{"compound": "Ba₂SrTeO₆", "space_group": "No. 225", "method": "DFT-HSE06", "magnetic moment [Bohr magnetons per atom]": 0.00}
{"compound": "Cr₃O₄(OH)F", "space_group": "No. 8", "method": "DFT-r2SCAN", "remark": "the magnetic order is undecided", "magnetic moment [Bohr magnetons per atom]": 0.80}
{"compound": "barium titanate (BaTiO₃)", "space_group": "No. 38", "method": "r2SCAN+rVV10", "magnetic moment [Bohr magnetons per atom]": 0.00}
{"compound": "Pt₃Te₂Se₄", "space_group": "No. 12", "method": "optB86b-vdW", "magnetic moment [Bohr magnetons per atom]": 0.00}
{"compound": "Ba2RuO3(BO3)", "space_group": "R3m", "method": "DFT-r2SCAN", "magnetic moment [Bohr magnetons per atom]": 0.00}
{"compound": "rubidium lanthanum technetium oxide (RbLaTc₂O₆)", "space_group": "No. 123", "method": "DFT-r2SCAN", "magnetic moment [Bohr magnetons per atom]": 0.00}
{"compound": "silver calcium yttrium selenide (AgCa₂YSe₄)", "space_group": "No. 65", "method": "DFT-r2SCAN", "magnetic moment [Bohr magnetons per atom]": 0.00}
{"compound": "Rh-Be compound Rh₂Be₁₇", "space_group": "No. 187", "method": "DFT-PBE", "magnetic moment [Bohr magnetons per atom]": 0.00}
{"compound": "C15 cerium dialuminide", "method": "DFT-PBE", "magnetic moment [Bohr magnetons per atom]": 0.30}
{"compound": "Ca-Mg compound Ca₇Mg₆", "space_group": "No. 191", "method": "DFT-r2SCAN", "magnetic moment [Bohr magnetons per atom]": 0.00}
{"compound": "thallium pyrovanadate (Tl₄V₂O₇)", "space_group": "No. 164", "method": "r2SCAN+rVV10", "magnetic moment [Bohr magnetons per atom]": 0.00}
{"compound": "cesium hafnium selenide (Cs₄HfSe₄)", "space_group": "No. 114", "method": "DFT-PBE", "magnetic moment [Bohr magnetons per atom]": 0.00}
{"compound": "Na₄Zn₃Ge₂P₃", "space_group": "No. 156", "method": "r2SCAN+rVV10", "magnetic moment [Bohr magnetons per atom]": 0.00}
{"compound": "CaAgAs", "space_group": "P-62m", "method": "DFT-PBE", "magnetic moment [Bohr magnetons per atom]": 0.00}
{"compound": "bismuth manganese tantalum oxide (BiMnTaO₆)", "space_group": "No. 163", "method": "r2SCAN+U", "magnetic moment [Bohr magnetons per atom]": 0.00}
{"compound": "strontium osmium silicide (SrOs₂Si₂)", "space_group": "No. 139", "method": "DFT-r2SCAN", "magnetic moment [Bohr magnetons per atom]": 0.00}